First-principles data

Hf2Ti4Os5Hg (P4/mmm)
functional: r²SCAN
lowest principal value of ρ_e-ph at 300 K from the r2SCAN functional: 24.46 μΩ cm
resistivity anisotropy ρ_max/ρ_min (r2SCAN): 4.37
ρ_ph(77 K) from Ziman's formula with r2SCAN: 6.20 μΩ cm
temperature coefficient of the phonon-limited resistivity at 300 K in r2SCAN: 0.352 % per K
electron transport lifetime τ_tr at 300 K (Drude model, r2SCAN): 12.5 fs
unscreened plasma frequency ω_p from the r²SCAN functional: 3.45 eV

FeCoBe2(110) (I4/mmm)
functional: r²SCAN
γ_surf: 2.55 J m⁻²

BiTaS2 (P63/mmc)
functional: r²SCAN+rVV10
width of the spectral range with hyperbolic behavior: 0.56 eV
C*: 6
CIE 1976 lightness (L*): 70
a*: 6
yellowness (b*): 1
middle principal plasma frequency normalised by the highest: 1

Pd5Ag3Au4 (Pmm2)
functional: the bands' velocities (r²SCAN, with PBEsol's spin-orbit correction)
unscreened plasma frequency ω_p from the r²SCAN functional: 3.96 eV

Nb3GaC(001) (Cmcm)
functional: r²SCAN
γ_surf: 2.56 J m⁻²

sphalerite zinc selenide, temperature: 300
functional: HSE06
highest principal lattice thermal conductivity at 300 K from the Peierls–Boltzmann equation with the HSE06 hybrid functional: 19.20 W m-1 K-1
average isotopically pure lattice thermal conductivity at 300 K (BTE, HSE06): 20.41 W m-1 K-1
Γ_4ph/Γ_total of heat-carrying modes (300 K, BTE, HSE06): 16.0 %
thermal-conductivity-weighted median phonon mean free path at 300 K from HSE06 BTE calculations: 103.6 nm
300 K lattice thermal conductivity (LTC) along a from the Peierls–Boltzmann equation using HSE06: 19.20 W m-1 K-1
BTE-calculated LTC along the b axis at 300 K using HSE06: 19.20 W m-1 K-1
observed: thermal conductivity = 19 W/(m K) (sphalerite)

Sr5Bi2O2 (P4/mmm)
functional: r²SCAN+rVV10
E_form: -1.97 eV per atom

SnTaO3N (Amm2)
functional: r²SCAN
net spin moment: 0.00 μB per atom